Ti5CuBi3 (P63/mcm) was studied in r2SCAN, where its reflectance (450 nm) equals 40 %, its reflectance (550 nm) equals 48 %, its reflectance (633 nm) equals 50 % and its reflectance (650 nm) equals 50 %.
Within r2SCAN, tetragonal La2RuZnC (P4/mmm) is found to have a reflectance (450 nm) of 49 %, a reflectance (550 nm) of 57 %, a reflectance (633 nm) of 58 % and a reflectance (650 nm) of 59 %.
Within r2SCAN, tetragonal CaTiIr2Si (I-4m2) is found to have a reflectance (450 nm) of 49 %, a reflectance (550 nm) of 44 %, a reflectance (633 nm) of 37 % and a reflectance (650 nm) of 37 %.
Within r2SCAN, rhombohedral YPd3Au3 (R-3) is found to have a reflectance (450 nm) of 49 %, a reflectance (550 nm) of 55 %, a reflectance (633 nm) of 56 % and a reflectance (650 nm) of 57 %.
Within r2SCAN, tetragonal Ti4NbIr5 (P4/mmm) is found to have a reflectance (450 nm) of 58 %, a reflectance (550 nm) of 56 %, a reflectance (633 nm) of 55 % and a reflectance (650 nm) of 55 %.
La6NiRu2Cl3 (C2/m) was studied in r²SCAN+rVV10, where its reflectance (450 nm) equals 40 %, its reflectance (550 nm) equals 40 %, its reflectance (633 nm) equals 38 % and its reflectance (650 nm) equals 37 %.
Within r2SCAN, orthorhombic NbZnGa (Amm2) is found to have a reflectance (450 nm) of 49 %, a reflectance (550 nm) of 56 %, a reflectance (633 nm) of 53 % and a reflectance (650 nm) of 52 %.
tetragonal La2MgIn9 (P4/mmm) was studied in r2SCAN, where its reflectance (450 nm) equals 74 %, its reflectance (550 nm) equals 77 %, its reflectance (633 nm) equals 79 % and its reflectance (650 nm) equals 79 %.
Within r2SCAN, rhombohedral Y8CN3S4 (R-3m) is found to have a reflectance (450 nm) of 18 %, a reflectance (550 nm) of 16 %, a reflectance (633 nm) of 12 % and a reflectance (650 nm) of 15 %.
Within r²SCAN+rVV10, tetragonal In3Te2Se (I4/mmm) is found to have a reflectance (450 nm) of 55 %, a reflectance (550 nm) of 36 %, a reflectance (633 nm) of 21 % and a reflectance (650 nm) of 18 %.
Within r2SCAN, orthorhombic MnAl2 (Cmcm) is found to have a reflectance (450 nm) of 56 %, a reflectance (550 nm) of 55 %, a reflectance (633 nm) of 60 % and a reflectance (650 nm) of 60 %.
Within r2SCAN, cubic Au2PdSn (F-43m) is found to have a reflectance (450 nm) of 54 %, a reflectance (550 nm) of 53 %, a reflectance (633 nm) of 49 % and a reflectance (650 nm) of 49 %.
monoclinic NbAu8Al2 (C2/m) was studied in r2SCAN, where its reflectance (450 nm) equals 59 %, its reflectance (550 nm) equals 63 %, its reflectance (633 nm) equals 64 % and its reflectance (650 nm) equals 64 %.
Within r²SCAN+rVV10, monoclinic ScTiTe4 (P2/m) is found to have a reflectance (450 nm) of 30 %, a reflectance (550 nm) of 37 %, a reflectance (633 nm) of 42 % and a reflectance (650 nm) of 43 %.
tetragonal ZrCu4 (I4/m) was studied in r2SCAN, where its reflectance (450 nm) equals 50 %, its reflectance (550 nm) equals 53 %, its reflectance (633 nm) equals 56 % and its reflectance (650 nm) equals 57 %.
Within r2SCAN, tetragonal Co3ZnAl4 (P4/mmm) is found to have a reflectance (450 nm) of 48 %, a reflectance (550 nm) of 54 %, a reflectance (633 nm) of 51 % and a reflectance (650 nm) of 52 %.
Within r2SCAN, Ce2CoRu3 (R-3m) is found to have a reflectance (450 nm) of 62 %, a reflectance (550 nm) of 65 %, a reflectance (633 nm) of 66 % and a reflectance (650 nm) of 66 %.
hexagonal SrIr6Ge3Si (P-6m2) was studied in r2SCAN, where its reflectance (450 nm) equals 46 %, its reflectance (550 nm) equals 51 %, its reflectance (633 nm) equals 52 % and its reflectance (650 nm) equals 52 %.
Within r2SCAN, BaCuGe (Pnma) is found to have a reflectance (450 nm) of 35 %, a reflectance (550 nm) of 43 %, a reflectance (633 nm) of 50 % and a reflectance (650 nm) of 51 %.
Within r2SCAN, cubic TmCu4Ag (F-43m) is found to have a reflectance (450 nm) of 54 %, a reflectance (550 nm) of 63 %, a reflectance (633 nm) of 56 % and a reflectance (650 nm) of 54 %.
tetragonal Sc5Mg2NiPd2 (P4/mbm) was studied in r2SCAN, where its reflectance (450 nm) equals 49 %, its reflectance (550 nm) equals 55 %, its reflectance (633 nm) equals 59 % and its reflectance (650 nm) equals 60 %.
Within r2SCAN, hexagonal Li2ZnSi (P63/mmc) is found to have a reflectance (450 nm) of 48 %, a reflectance (550 nm) of 41 %, a reflectance (633 nm) of 36 % and a reflectance (650 nm) of 36 %.
CaPt3O4 (Pm-3n) was studied in r2SCAN, where its reflectance (450 nm) equals 29 %, its reflectance (550 nm) equals 39 %, its reflectance (633 nm) equals 38 % and its reflectance (650 nm) equals 39 %.
Within r2SCAN, PdPt9Sn2 (P4/mmm) is found to have a reflectance (450 nm) of 56 %, a reflectance (550 nm) of 62 %, a reflectance (633 nm) of 65 % and a reflectance (650 nm) of 65 %.
cubic NdMg2Ag (Fm-3m) was studied in r2SCAN, where its reflectance (450 nm) equals 52 %, its reflectance (550 nm) equals 52 %, its reflectance (633 nm) equals 43 % and its reflectance (650 nm) equals 44 %.
Within r2SCAN, La2Ir5Si4 (Fmmm) is found to have a reflectance (450 nm) of 42 %, a reflectance (550 nm) of 48 %, a reflectance (633 nm) of 51 % and a reflectance (650 nm) of 53 %.
Within r2SCAN, monoclinic YbGa4 (C2/m) is found to have a reflectance (450 nm) of 61 %, a reflectance (550 nm) of 59 %, a reflectance (633 nm) of 58 % and a reflectance (650 nm) of 58 %.
cubic NiGaSb (F-43m) was studied in r2SCAN, where its reflectance (450 nm) equals 58 %, its reflectance (550 nm) equals 67 %, its reflectance (633 nm) equals 56 % and its reflectance (650 nm) equals 54 %.
Within r2SCAN, Hf2AlGe3 (Amm2) is found to have a reflectance (450 nm) of 52 %, a reflectance (550 nm) of 53 %, a reflectance (633 nm) of 50 % and a reflectance (650 nm) of 50 %.
Within r2SCAN, tetragonal La2MgGe2 (P4/mbm) is found to have a reflectance (450 nm) of 50 %, a reflectance (550 nm) of 51 %, a reflectance (633 nm) of 50 % and a reflectance (650 nm) of 50 %.
Within r2SCAN, LaMg4Al2 (Cmmm) is found to have a reflectance (450 nm) of 68 %, a reflectance (550 nm) of 65 %, a reflectance (633 nm) of 69 % and a reflectance (650 nm) of 70 %.
Within r2SCAN, monoclinic NaRuO2 (C2/m) is found to have a reflectance (450 nm) of 21 %, a reflectance (550 nm) of 13 %, a reflectance (633 nm) of 19 % and a reflectance (650 nm) of 23 %.